Simulation summary

At the r²SCAN level, Sr4PtAg intermetallic in P4/mmm, No. 123 shows a reflectance (450 nm) of 63 %, a reflectance (550 nm) of 80 %, a reflectance (633 nm) of 73 % and a reflectance (650 nm) of 71 %.
At the HSE06 level, Cr4GeSe8 in F-43m shows a calculated band gap of 0.0 eV.
At the r2SCAN+rVV10 level, SrPdPtBi2 intermetallic in P2_1/m, No. 11 shows a mean Bader basin volume (Sr) of 20.4 Å³, a mean Bader basin volume (Pd) of 22.9 Å³, a mean Bader basin volume (Pt) of 28.2 Å³ and a mean Bader basin volume (Bi) of 27.2 Å³.
At the r²SCAN level, LaSc2S4 (lanthanum scandium sulfide) in Cmcm, No. 63 shows a states at the Fermi level of 0.33 per eV per atom.
At the r2SCAN+rVV10 level, Sr8AuBi5 intermetallic in I-4, No. 82 shows a hole mass (in the ab plane) of 0.98 m_e and a hole mass (along c) of 1.2 m_e.
At the r²SCAN level, BiMg2O2(PO4) in Pnma shows a bulk modulus of 99 GPa.
At the r²SCAN level, Mg2FeIr5Si2 (magnesium iron iridium silicide) in P4/mbm, No. 127 shows a mean Bader charge (Mg) of 1.67 e, a mean Bader charge (Fe) of 0.79 e, a mean Bader charge (Ir) of -1.42 e and a mean Bader charge (Si) of 1.48 e.
At the r²SCAN level, CaMg3Ge2 (calcium magnesium germanide) in C2/m, No. 12 shows a nearest neighbours (Ge–Ge) of 2.58 Å, a nearest neighbours (Mg–Ge) of 2.69 Å and a nearest neighbours (Ca–Ge) of 3.14 Å.
According to r2SCAN shifted to the HSE06 gap, Na3TbBi2S6 (sodium terbium bismuth sulfide) in C2/m, No. 12 (remark: 4f levels left out) has an onset of direct absorption at 1 per μm of 3.30 eV, a calculated onset above band gap of 0.51 eV, an onset of direct absorption at 10 per μm of 3.40 eV, a direct absorption at 589 nm of 0.00 per μm and an efficiency of an ideal solar cell 0.5 μm thick by direct absorption of 2.3 %.
At the r²SCAN level, Ag5Al7 intermetallic in Amm2, No. 38 shows a colour CIELAB (L*) of 90, a colour CIELAB (a*) of -1, a colour CIELAB (b*) of 2 and a colour CIELAB (C*) of 2.
According to r2SCAN+rVV10, Tl2CuNbS4 (thallium copper niobium sulfide) in Fddd, No. 70 has a formation energy of -0.7 eV/atom.
At the r2SCAN+rVV10 shifted to the HSE06 gap level, K2ErPuTe4 in P2/m shows a refractive index at long wavelengths of 2.42, an electronic permittivity of 5.84, a refractive index at 589 nm of 2.69, a birefringence at long wavelengths of 0.210, a birefringence at 589 nm of 0.397 and an onset of direct absorption at 1 per μm of 2.12 eV.
According to r²SCAN, Rh2PdSn intermetallic in I4/mmm, No. 139 has a permittivity at 633 nm (ε1) of -9.0 and a permittivity at 633 nm (ε2) of 24.
At the r²SCAN level, TiTaB4 (titanium tantalum boride) in P6/mmm, No. 191 shows a field gradient Vzz (Ti) of 2.30 ×10²¹ V/m², a field gradient's asymmetry (Ti) of 0.00, a quadrupole coupling size (Ti) of 13.7 MHz, a highest NQR line (Ti) of 2.94 MHz, a field gradient Vzz (Ta) of 8.38 ×10²¹ V/m² and a field gradient's asymmetry (Ta) of 0.00.
At the r²SCAN level, Mg2Rh intermetallic in Pnma, No. 62 shows a nearest neighbours (Mg–Rh) of 2.65 Å.
According to r²SCAN, MnFeNiSn intermetallic in F-43m, No. 216 has a states at the Fermi level of 0.44 per eV per atom.